Computed values

With r2SCAN+rVV10 shifted to the HSE06 gap, we obtain for C8H5FeNO2 (P212121) a n∞ of 1.77, an electronic contribution to the dielectric constant of 3.14, a 589 nm refractive index of 1.81, a double refraction at long wavelengths of 0.016, a Δn(589 nm) of 0.023 and a V-number of 33.